TiVCSi (space group P-3m1, trigonal), -1.6% uniaxial deformation along [0001] / DFT (PBEsol) / calculated band-gap energy: 0.0 eV
Ti3Co2Cu (space group P4/mmm), +0.75% shear strain between [001] and [100] / HSE06 hybrid DFT / calculated band-gap energy: 0.0 eV
NbWMoSe6 (space group P3m1), on the lattice of NbWMoS6 / HSEsol+SOC / calculated band-gap energy: 0.0 eV
intermetallic AgCuIn (space group P-6m2, hexagonal), P = 3 GPa / DFT-LDA / calculated band-gap energy: 0.0 eV
C8H5ClN4 (space group P-1), at 3 GPa / HSE06+D3(BJ) (remark: doubtful: the cell isn't fully relaxed) / calculated band-gap energy: 3.4 eV
intermetallic Pt2PdFe3 (space group P3m1, trigonal) / DFT-LDA / calculated band-gap energy: 0.0 eV
intermetallic PdCuZn4 (space group C2/m, monoclinic) / HSE06 hybrid DFT / calculated band-gap energy: 0.0 eV
CsSrCaO6I (space group R3, rhombohedral) / DFT-LDA / calculated band-gap energy: 2.5 eV
Zr2OsCo (space group R-3m), +3% biaxial strain in the (110) plane, other dimensions held / r2SCAN meta-GGA (remark: not the ground state) / calculated band-gap energy: 0.0 eV
Cu2HgSnSSe3 (space group Cm), -1.5% uniaxial strain along [001], other dimensions held / DFT (PBEsol) / calculated band-gap energy: 0.0 eV
InNbS3 (space group P21/m), +0.5% biaxial strain in the (100) plane / HSE06+D3(BJ) / calculated band-gap energy: 0.0 eV
VSnTeS2Se (space group Cm, monoclinic) / r2SCAN+rVV10 / calculated band-gap energy: 0.0 eV